Simulation summary

crystal & system & theory & remark & Bader charge on the reacting O atom in the transition state [e] & Bader charge on the reacting H atom in the transition state [e] & Bader charge on the reacting Hf atom in the transition state [e] & Bader charge on the reacting C atom in the transition state [e] \\
\hline
amorphous HfO2 film surface with an areal OH density of 6.7/nm² & reaction O-H* + HfCpCl3 → O-HfCl3* + CpH (HfCpCl3 = trichloro(cyclopentadienyl)hafnium) at a full inhibitor layer of aniline (bound by aniline + OH* → C6H6N* + H2O; 4.2 per nm²), less one molecule per cell,, supercell area of 1.19 nm² & r²SCAN+rVV10 & one patch of a glass that a learned potential made & -1.27 & 0.41 & 2.53 & -0.19 \\